r2SCAN with a full core hole predicts that an O atom (neighbours Zn at 1.89 Å (which has 4 O), In at 2.06 Å (5 O), In at 2.10 Å (5 O)) in amorphous InGaZnO4 of low density (4.75 g/cm³) (defect-free, quenched sample 5, 1 eV broadening, energy scale calibrated to ZnO's measured peak) (remark: such values missed their lab check; a learned potential made the glass) has a photon energy at which the O K-edge absorption cross section first reaches 0.25 Mb of 531.41 eV, an absorption-weighted mean photon energy ⟨E⟩ at the O K edge from 528 to 548 eV of 538.22 eV, an O K-edge XAS peak position (1st of 4 peaks) of 533.5 eV, an O K-edge absorption peak energy (2nd of 4 peaks) of 536.3 eV, an energy of the 3rd of 4 absorption maxima at the oxygen K edge of 538.5 eV and a photon energy of the 4th of 4 absorption maxima at the oxygen K edge of 542.3 eV.